perovskite-phase SrTiO3 with Sn occupying 6 of the Ti sites in 8 formula units (one quasi-random cell, stress-free, space group P21, pseudocubic axes a ≤ b ≤ c) was studied in DFT-LDA (remark: not checked against measurements), where its cell parameter a equals 3.967 Å, its unit-cell dimension b equals 3.968 Å, its unit-cell edge length c equals 3.971 Å, its volume per f.u. equals 62.51 Å^3 and its average bond angle at the anions bridging octahedra equals 159.0 °.
Pca2₁ HfO2 with 6.25% Gd on cation sites, compensated by vacancies on 1.56% of O sites ((001) film at -3% biaxial strain, one quasi-random Hf30Gd2O63 cell) was studied in DFT-LDA (remark: not checked against measurements), where its unit-cell parameter a equals 5.043 Å, its cell length b equals 4.846 Å and its cell parameter c equals 5.142 Å.
Within r2SCAN meta-GGA, ZB GaN:Zn,O (8.33% of cations replaced by Zn, 8.33% of anions by O) (stress-free, one quasi-random Ga44Zn4N44O4 cell) (remark: not checked against measurements) is found to have a unit-cell parameter a of 4.505 Å.
Within r2SCAN+rVV10, planar-constrained hexagonal h-GaN with 12.5% of the cations replaced by Mg and 12.5% by Hf (stress-free, one quasi-random Ga36Mg6Hf6N48 cell) (remark: not checked against measurements) is found to have a unit-cell parameter a of 3.392 Å and a cell parameter c of 4.617 Å.